Calculated properties

At the r2SCAN+rVV10 with HSE06 band edges level, a phosphorus atom occupying a sulfur lattice site (PS) in molybdenite (MoS2) (P63/mmc, hexagonal) (each chemical potential set to the energy per atom of the pure element) (remark: not checked against measurements) shows an energy of defect formation with the Fermi level at the gap centre of 1.27 eV and a favored charge state for the Fermi level at the gap center of -1 e.

At the PBE0-D3(BJ)//ωB97X-D3(BJ) level, the gas-phase dissociative electron attachment e⁻ + SiF2(OH)2 → SiF(OH)2 + F⁻ (remark: not checked against measurements) shows a thermodynamic threshold (T = 0 K) of 3.55 eV.

According to RPBE, one adsorbed Fe atom on the bare (100) surface of TiN (no reaction with the surface) (remark: the same calculation in r2SCAN+rVV10 missed its lab check) has an E_bind vs. free atom (> 0 if bound) of 1.85 eV.

According to DFT-r2SCAN, cation-codoped polar orthorhombic ZrO2 containing Gd (12.5% of cation sites) and Ta (12.5% of cation sites) (stress-free, one SQS (Zr24Gd4Ta4O64), homogeneous switching, polar layers become spacers and spacers become polar) (remark: the same calculation in r2SCAN+rVV10 missed its lab check; real films switch at far lower fields) has an intrinsic coercive field for forward switching, from the steepest slope of the energy path of 5.1 MV/cm and a theoretical intrinsic coercivity from the steepest slope of the polarization-reversal path, backward of 8.4 MV/cm.

At the rev-vdW-DF2 level, the elementary step Ru(CO)2* + * → Ru(CO)* + CO* on Ru(10-15) (remark: this method puts whole depositions too far uphill) shows a ΔrE for separately adsorbed species of -0.23 eV.

At the PBEsol ΔSCF on r2SCAN geometries level, an antimony atom occupying a hafnium lattice site (SbHf) in zircon-type HfSiO4 (charge -1, atom: Sb with 8 O at 2.24 to 2.42 Å, part of the defect) (remark: such values missed their lab check, which had only other elements) shows a Sb 3d core-level binding energy shift relative to substitutional Sb on the Hf site in charge state +1 of -2.60 eV.

At the r2SCAN+rVV10 level, the reaction O-H* + RuCpEt(CO)2 → O-Ru(C5H5)(CO)2* + C2H6 (RuCpEt(CO)2 = dicarbonyl(cyclopentadienyl)(ethyl)ruthenium) at a full inhibitor layer of (dimethylamino)trimethylsilane (bound by SiMe3(NMe2) + H* → SiC3H9* + C2H7N; 2.8 per nm²), less one molecule per cell, on amorphous SiO2 surface bearing 4.1 OH groups per nm² (A = 1.45 nm² per cell) (remark: not checked against measurements; a spectator ligand has slipped on or left its metal; one patch of a glass that a learned potential made; the slab has a lower form) shows a ΔETS (vs. separated reactants) of 2.02 eV, an activation energy Ea referenced to the adsorbed state of 2.73 eV and a transition-state energy difference between the inhibited and uninhibited surfaces (inhibited − uninhibited, each at its best site) of 1.91 eV.

At the PBEsol + a Boltzmann size-effect model level, α-TiCr2 (grain-boundary-free, perfectly rough surfaces (p = 0), orientationally averaged) (remark: not checked against measurements; its bulk resistivity comes from a calculation that missed its lab check) shows a thin-film resistivity at 295 K and 5 nm thickness of 26.5 μΩ-cm, a thin-film resistivity at 295 K and 10 nm thickness of 20.7 μΩ-cm, a thin-film resistivity at 295 K and 20 nm thickness of 17.6 μΩ-cm and a thin-film resistivity at 295 K and 50 nm thickness of 15.7 μΩ-cm.

According to r2SCAN+rVV10, N/Al(110) with 6.7 N atoms nm⁻² adsorbed on the originally clean surface (surface area of 0.90 nm² per cell) (remark: a rebuilt layer, which a real surface needn't reach; from a provisional projection) has an ICOHP_avg(N–Al) for introduced N bound to 4 Al (the highest of them more than 0.6 Å above that N) of -5.22 eV and a bond order (ICOBI) averaged over the bonds from added N to its Al neighbours (4 bonded, one or more over 0.6 Å higher than the N) of 0.57.

According to r2SCAN ΔSCF on r2SCAN+rVV10 geometries, a C atom (in C5H13O2Si; bonded to 2 H and 2 C) of reacted Si(nPr)(OMe)3 (split into C5H13O2Si (on Mo) and CH3O (on Mo)) on Mo(110) (clean surface) (surface coverage 0.65 nm⁻²) (remark: not checked against measurements; other products may be lower) has a core-level C 1s binding-energy shift (relative to C bonded to 2 H and 2 C in gaseous Si(nPr)(OMe)3, after adding the adsorbate-free surface's work function) of -0.86 eV, an initial-state part of the C 1s shift (relative to C bonded to 2 H and 2 C in gaseous Si(nPr)(OMe)3, after adding the adsorbate-free surface's work function) of 1.23 eV and a final-state (screening) part of the C 1s shift (relative to C bonded to 2 H and 2 C in gaseous Si(nPr)(OMe)3, after adding the adsorbate-free surface's work function) of -2.09 eV.

At the DFT-r2SCAN level, an In atom (bonded to 6 O at 2.14 to 2.47 Å) in amorphous indium zinc oxide with an atomic In:Zn ratio of 1:5 (undefected host, quenched structure no. 1) (remark: such values missed their lab check, which had only other elements; a learned potential made the glass) shows a quadrupole coupling constant C_Q of ¹¹⁵In of 178 MHz and a quadrupole asymmetry parameter η of 0.64.

According to CCSD(T)//ωB97X-D3(BJ), gaseous InCl(AsH3) (name: (arsine)chloroindium) (remark: not checked against measurements) has a vertical ionization energy of 9.02 eV, an adiabatic ionisation potential (AIP) of 8.43 eV, an E(neutral) − E(anion) with both at the neutral equilibrium geometry of 0.32 eV, an AEA of 0.44 eV and a vertical detachment energy of the anion of 0.55 eV.

According to LAK on r2SCAN geometries, an O atom (bonded to 1 In, 1 Ga and 1 Zn; 2.72 Å from the defect) at interstitial H (charge -1; as a hydroxyl; nearest metals Zn at 2.5 Å, In at 2.7 Å, In at 2.7 Å, Zn at 3.1 Å and In at 3.3 Å) in a-InGaZnO4 (low density, 5.24 g/cc) (remark: such values missed their lab check; a learned potential made the glass; it may ionize in a larger cell; metals trap two of the electrons, and in HSE06 such forms are almost never as stable as charge +1; includes a lasting rearrangement of the glass) has a ¹⁷O quadrupole coupling C_Q (eQV_zz/h) of -4.86 MHz.

At the harmonic transition-state theory on optB88-vdW//rev-vdW-DF2 level, CH2NH2_ad → CH2_ad + NH2_ad on ZrSi2(021) (Si-term., c < a < b) (remark: the same calculation in rev-vdW-DF2 missed its lab check on barriers) shows a log10 of the rate constant of the forward reaction in s⁻¹ at 200 °C of -2.7, a log10 of the rate constant of the forward reaction in s⁻¹ at 300 °C of 0.1, a log10 of the rate constant of the forward reaction in s⁻¹ at 400 °C of 2.1 and a lg(k_rev/s⁻¹) at 300 °C, site-normalised, unit coverages of -8.6.

According to ωB97M-V/SMD//B3LYP-D4, the aqueous cleavage of the Si-C bond of Si(OH)3-C2H5 (a cluster model of a low-k film, as made or after a plasma) by OH⁻ (3 additional explicit water molecules, 1 M etchant, associative mechanism) (remark: this method missed its lab check) has a ΔG‡ component at 25 °C from the electronic energy in vacuum of 109.3 kJ/mol, a contribution of implicit solvation to the free energy of activation at 25 °C of 34.6 kJ/mol, a ΔZPE‡ at 25 °C of -9.3 kJ/mol, a thermal contribution to the activation enthalpy (excluding zero-point energy) at 25 °C of -1.2 kJ/mol and a −TΔ‡S (25 °C) of 3.9 kJ/mol.

According to ωB97M-V/SMD//B3LYP-D4, H3PO4-induced splitting of Si(OH)3-OSiH3 (SiO2 model cluster) at its Si–O bond under aqueous conditions (3 additional explicit water molecules, 1 M etchant, associative mechanism) (remark: this method missed its lab check) has a ΔGRC relative to isolated reactants (T = 25 °C) of 27.3 kJ/mol, a Gibbs free energy of the first transition state (Si-O bond formation) relative to the separated reactants at 25 °C of 48.9 kJ/mol, a Gibbs energy change from the separated reactants to the first intermediate (adduct) at 25 °C of 46.4 kJ/mol, a second-intermediate free energy referenced to the free reactants (adduct, 25 °C) of 69.3 kJ/mol and a Gibbs energy ΔG of the post-reactive complex relative to the reactants at infinite separation (25 °C) of 31.4 kJ/mol.